Within r²SCAN on r²SCAN+rVV10 geometries, tin-doped 2H-MoS$_{2}$ (P63/mmc) at a doping level of 7.7×10²⁰ atoms/cm³ (4.17% Mo-site substitution) (bulk vdW solid, neutral dopant array, undoped-host lattice parameters from r2SCAN+rVV10, site point group mm2, SOC off) (remark: not checked against measurements; another form is close in energy, and other methods may prefer it; its carriers are neither clearly free nor bound) is found to have an energy shift of the bottom of the conduction band on doping, with the cores of the host atoms lined up of 0.003 eV, a band-unfolding weight of the CBM state of 84 %, a CBM weight on Sn of 1.3 % and an E$_{c}$(minority spin) − E$_{c}$(majority spin) of 0.093 eV.
the reaction NH* → H* + N* on Al/Cu-terminated η2-CuAl(001) (axes b < c < a) was studied in rev-vdW-DF2, where its TS N···H distance (bond cleavage) equals 1.69 Å, its magnitude of the imaginary vibrational wavenumber at the saddle point, slab kept rigid equals 1101 cm⁻¹, its Q$_{ads}$^TS (Bader, net) equals -2.05 e and its ZPE difference between transition state and initial state equals -0.17 eV.
Within RPBE//r²SCAN+rVV10, the reaction Ga* + 3 F* + 2 NH3(g) → Ga vacancy + GaF(NH2)2(g) + 2 HF(g) at a top Ga atom (originally bonded to 5 F) on GaF3(01-12) at its fivefold site (2.01 nm² cell) (remark: r2SCAN+rVV10 missed its lab check on which materials etch) is found to have an overall reaction energy per removed atom of 3.08 eV.
SiH$_{2}$CH$_{3}$ at Ni-terminated Ni$_{2}$Si(100) (δ phase, b < a < c axis convention) precovered by 2.9 PF$_{3}$ per nm² (supercell area of 1.05 nm²) was studied in rev-vdW-DF2 (remark: the layer rearranges into a higher form than its reference, and a lower one may exist), where its q$_{Bader}$(ads) equals 0.22 e, its work-function difference between the surface with and without the adsorbate equals -0.27 eV and its ω$_{max}$ of the adsorbate (harmonic) equals 3030 cm⁻¹.